Simulation summary

We ran r2SCAN ΔSCF on r2SCAN+rVV10 geometries on a surface Cu atom (bonded to 9 Cu, and to Ru of the adsorbate; 0.1 Å above the adsorbate-free surface's top heavy atom; one of 3 alike) beside the adsorbed product of the step RuCp2 → Ru(C5H5)* + C5H5* on clean Cu(111) (surface coverage 1.14 nm⁻²) (remark: its lab check passed, but had no case like this; the product may have lower forms) and found that its binding energy Eb of the copper 2p3/2 level with respect to the Fermi energy after calibration to one experimental line is 932.51 eV, its EB(Cu 2p3/2) − EB(substrate Cu 2p3/2) is -0.29 eV, its initial-state contribution to the substrate-referenced copper 2p3/2 binding-energy shift is -0.24 eV and its final-state contribution to the Cu 2p3/2 core-level shift relative to the substrate peak is -0.05 eV.